Computed values

Formula, Symmetry, Functional, Remark, Energy of formation [eV per atom]
CsPbBr3, I4/mcm, PET-OMAD-S (machine-learned potential), -, -1.41
Ga2AlAsSb2, Imm2, DFT-PBEsol, -, -0.18
CrMoB₂, I4₁md, WC, doubtful: it includes the strain energy of another functional's geometry, -0.55
SnGe4SiN8, C2/m, PBE+D3(BJ), doubtful: it includes the strain energy of another functional's geometry, -0.08